Calculated properties

- MgHg7S2Te6 (Pm): PET-OMat-S (machine-learned potential) (remark: doubtful: the cell and its end members may not have kept one structure) formation energy referenced to the R3m phases of Mg4STe3 and Hg4STe3 -27.04 meV atom⁻¹